First-principles data

1. zircon-type hafnium orthosilicate, Sb$_{Hf}$, charge -2, spin 1/2, about D2d symmetry, nucleus: Si with 4 O at 1.61 to 1.63 Å, 3.66 Å from the atom with the most spin, mean of 4 alike: hybrid DFT (HSE06) (remark: this charge is never the stable one; the isotropic part lacks core polarization) ²⁹Si HFC A$_{xx}$ (principal value of smallest magnitude) 1.03 MHz, ²⁹Si A-tensor principal component of second-largest magnitude 1.59 MHz, largest-magnitude principal component of A(²⁹Si) 1.67 MHz
2. zircon-type ZrSiO$_{4}$, P$_{Si}$-P$_{Si}$, charge +1, spin 1/2, about Cs symmetry, nucleus: Si with 4 O at 1.61 to 1.63 Å, 3.65 Å from the atom with the most spin, mean of 2 alike: hybrid DFT (HSE06) (remark: this charge is never the stable one; the isotropic part lacks core polarization) ²⁹Si HFC A$_{xx}$ (principal value of smallest magnitude) 0.04 MHz, ²⁹Si A-tensor principal component of second-largest magnitude 0.84 MHz, largest-magnitude principal component of A(²⁹Si) -1.19 MHz
3. 3C-SiC (F-43m), Al on Si's site next to a vacancy of C, 3C polytype, charge 0, spin 1/2, about Cs symmetry, nucleus: Si with 4 C at 1.87 to 1.89 Å, 3.02 Å from the atom with the most spin, mean of 2 alike: hybrid DFT (HSE06) (remark: the isotropic part lacks core polarization) ²⁹Si HFC A$_{xx}$ (principal value of smallest magnitude) -21.2 MHz, ²⁹Si A-tensor principal component of second-largest magnitude -21.9 MHz, largest-magnitude principal component of A(²⁹Si) -28.4 MHz
4. elemental silicon, Pt$_{Si}$-S$_{Si}$, charge -1, spin 1/2, about Cs symmetry, nucleus: Si with 4 Si at 2.36 to 2.37 Å, 5.96 Å from the atom with the most spin, mean of 2 alike: hybrid DFT (HSE06) (remark: this charge is never the stable one; the isotropic part lacks core polarization) ²⁹Si HFC A$_{xx}$ (principal value of smallest magnitude) -26.9 MHz, ²⁹Si A-tensor principal component of second-largest magnitude -27.6 MHz, largest-magnitude principal component of A(²⁹Si) -38.9 MHz